1. H loss from SiHCl3* to give SiCl3* and H* on the Si-terminated (112) facet of tetragonal-phase MoSi2 already carrying 14.5 F adatoms per nm², A = 1.24 nm²: optB88-vdW//rev-vdW-DF2 (remark: the same calculation in rev-vdW-DF2 missed its lab check on clean surfaces' barriers; the surface itself rearranges; the layer has a lower arrangement that the search missed; the layer rearranges into a higher form than its reference, and a lower one may exist; may include a further rebuilding of the surface) activation barrier from the adsorbed reactant 1.65 eV
2. SnF4(001), ligand transfer F* + TiCl4 → Cl* + TiFCl3, which hands Cl to a top Sn atom (originally bonded to 6 F; already with 1 Cl in place of as many F), 1.65 nm² cell: r²SCAN+rVV10 (remark: the saddle may be that of another motion) Bader charge of the reacting F atom at the transition state -0.73 e, Bader charge of the reacting Ti atom at the transition state 2.11 e, Bader charge of the reacting Cl atom at the transition state -0.57 e
3. gas-phase oxidative insertion of Ir(Me-amd)(CO)2 into HI to form IrH(Me-amd)I(CO)2, Me-amd: N,N'-dimethylacetamidinate: ωB97M-V//ωB97X-D3(BJ) (remark: this method missed its lab check on activation energies) activation enthalpy at 298 K (from separated reactants, singlet path) -2.5 kJ/mol
4. InAlP2:Cd (P-4m2, 12.5% of Al sites, [Cd] = 1.4×10²¹ cm⁻³), chemically ordered alloy, periodic neutral impurities, r2SCAN lattice of the undoped host, spin-orbit coupling neglected: HSE06 on r²SCAN geometries (remark: this method missed its lab check; the band is ill-defined at some k-points; the mass is rough, as the band is strongly mixed) optical effective mass of the holes 0.638 m_e, unscreened plasma energy 1.71 eV